We ran r2SCAN ΔSCF on r2SCAN+rVV10 geometries on a surface Ru atom (bonded to 9 Ru, and to O of the adsorbate; level with the adsorbate-free surface's top heavy atom) beside intact adsorbed MeCHO on pristine ruthenium (0001) substrate (coverage 0.99 per nm²) (remark: at best metastable, as a reacted form is lower) and found that its Ru 3d5/2 binding energy (referenced to the Fermi level, calibrated to one measured line) is 279.82 eV, its ΔBE(Ru 3d5/2) vs. the substrate peak is -0.18 eV, its initial-state contribution to the Ru 3d5/2 core-level shift relative to the substrate peak is -0.11 eV and its final-state contribution to the Ru 3d5/2 core-level shift relative to the substrate peak is -0.07 eV.